Calculated properties

compound; symmetry; case; method; remark; E_form [eV per atom]
Co3Ni3Pt2; #99; -; rSCAN; doubtful: it includes the strain energy of another functional's geometry; -0.09
C2SiZr; #186; -; PBE+SOC; -; -0.04
YbSnWO6; P4mm; -; DFT-r2SCAN; doubtful: it includes the strain energy of another functional's geometry; -2.50
K2S5Si3Sr8; #42; -; SevenNet-l3i5 (machine-learned potential); -; -1.02
Al3FeTb8; #186; -; DFT-PBE; -; -0.23
GaO3Y; #156; -; DFT-PBEsol; -; -2.64
AgSb3; #221; -; MACE-MPA-0 (machine-learned potential); -; 0.25
NiPt3Si2V2; #6; -; DFT-r2SCAN; doubtful: it includes the strain energy of another functional's geometry; -0.51
InAlS3; R-3; -; DFT-PBEsol; -; -0.83
ordered ScTa0.5Nb0.5O4; #82; -; vdW-DF2; doubtful: it includes the strain energy of another functional's geometry; -3.43
ordered In0.5Ga0.25Al0.25N; #156; -; DFT (LDA); doubtful: it includes the strain energy of another functional's geometry; -0.59
GePbSn2; #156; -; DFT-PBE; doubtful: it includes the strain energy of another functional's geometry; 0.17
CoCu; #65; -; DFT-r2SCAN; doubtful: it includes the strain energy of another functional's geometry; 0.15
GeIn; #119; -; DFT-r2SCAN; -; 0.23
Pb6S7Zn; #166; -; DFT-PBEsol; -; -0.53
ordered InP0.25As0.25Sb0.5; #160; -; PBE+D3(BJ); doubtful: it includes the strain energy of another functional's geometry; -0.07
ReSTe; R3m; -; optB88-vdW; -; -0.05
Ga6NSb5; #8; -; DFT-r2SCAN; -; -0.07
Bi2SnTe4; -; ultrathin sheet; DFT-r2SCAN; doubtful: it includes the strain energy of another functional's geometry; -0.25
Ga2Ni3Sn2; #8; -; DFT (LDA); doubtful: it includes the strain energy of another functional's geometry; -0.27
Ba2BiS6Ta; #148; -; DFT-PBE; -; -1.23
F4GaK; #119; -; PBE+SOC; doubtful: it includes the strain energy of another functional's geometry; -2.75
Ta3Nb3Sn2; Pmm2; -; MACE-MPA-0 (machine-learned potential); -; -0.13
Mg2GeHfO6; R3; -; DFT-PBE; doubtful: it includes the strain energy of another functional's geometry; -2.56